ordered Zr0.5Ti0.5N [R-3m]; r2SCAN+rVV10; formation energy: -2.0 eV atom⁻¹
AgAlSi2P4 [Pmn21]; HSE06+D3; theoretical Eg^dir: 1.54 eV; ρ_calc: 3.46 g/cc; energy above the lowest-energy combination of other phases: 53 meV per atom
intermetallic Zr4Ti4Re [R3]; DFT (r2SCAN); compression modulus: 108 GPa
intermetallic Mg6Nb2Zn [P4/nmm]; r2SCAN+rVV10; ρ_calc: 3.57 g/cc; energy above the lowest-energy combination of other phases: 59 meV per atom; cohesive energy Ec: 2.88 eV atom⁻¹; electronic DOS g(EF): 0.56 per eV per atom
zinc zirconium titanium nitride Zn3Zr2TiN6 [P31m]; r2SCANh; theoretical electronic band gap: 2.8 eV
Cs4BaSr3Sb3AsO12 [R3], temperature: 300; Boltzmann equation in r2SCAN; average κL (r2SCAN, 300 K): 0.38 W/mK; worst-direction phonon thermal conductivity kph at 300 K (Boltzmann transport, r2SCAN): 0.36 W/mK; lattice thermal conductivity anisotropy ratio κ_max/κ_min at 300 K (BTE, r2SCAN): 1.09; r2SCAN BTE mode-averaged phonon linewidth normalized by frequency at 300 K: 7.27 %; coherence fraction κC/(κP + κC) at 300 K from r2SCAN BTE calculations: 56.54 %
intermetallic In8Pb2Sn [P-3m1]; DFT (r2SCAN); formation energy: 0.0 eV atom⁻¹
trisilicon tetranitride [P-6]; DFT (r2SCAN); magnetization M: 0.0 Bohr magnetons per atom